formula & space group & method & incompressibility [GPa] \\
\hline
LaCu2Al & P63/mmc & PET-OMat-S (machine-learned potential) & 70 \\
LaInTe$_2$ & R3m, no. 160 & DFT-PBEsol & 30 \\
Sr$_2$MgZn & P4/mmm, no. 123 & PBEsol+SOC & 24 \\
palladium diarsenide & C2/c, no. 15 & DFT (LDA) & 97 \\
Cu$_2$GaTlS$_4$ & I$\bar{4}$2m, no. 121 & DFT-PBEsol & 76 \\
V5W3 & Cmmm & DFT-PBEsol & 245 \\
ZnAl$_6$SnN$_8$ & P$\bar{4}$2m, no. 111 & DFT-PBEsol & 186 \\
Co$_2$Zn$_2$Ge & P$\bar{3}$m1, no. 164 & DFT-PBEsol & 151 \\
Sr3CaSn2O8 & Pm & rigid-ion Morse (force field) & 107 \\
MgAuPdZn & F$\bar{4}$3m, no. 216 & DFT-PBEsol & 124 \\
YIrPO & P4/nmm, no. 129 & DFT-PBEsol & 133 \\
zinc-blende tin carbide & F$\bar{4}$3m, no. 216 & PET-OMAD-S (machine-learned potential) & 128 \\
CsClF$_6$ & R$\bar{3}$m, no. 166 & DFT-PBEsol & 10 \\
BaW$_2$S$_6$ & C2/m, no. 12 & DFT-PBEsol & 49 \\
HfTiSi & P4/nmm, no. 129 & MACE-MPA-0 (machine-learned potential) & 157 \\
Sr$_3$NiO$_4$ & R$\bar{3}$c, no. 167 & rigid-ion Morse (force field) & 73 \\
Rb$_2$Sb$_2$STe$_3$ & P1, no. 1 & PET-MAD-S 1.6 (machine-learned potential) & 10 \\
W3VSe4Te4 & Pmm2 & rVV10 & 44 \\
WTaRuNi & Pmmm & PET-OMat-S (machine-learned potential) & 249 \\
Hg$_7$S$_2$Te$_5$ & R3m, no. 160 & DFT-PBEsol & 45 \\
Pd$_2$CoAu & P4/mmm, no. 123 & DFT-HSE06 & 130 \\
Ag3Cu & I4/mmm & EAM (force field) & 118 \\
RbKH$_2$Cl$_4$ & I422, no. 97 & DFT (LDA) & 21 \\
TaW2VP4 & C2 & SevenNet-0 (machine-learned potential) & 196 \\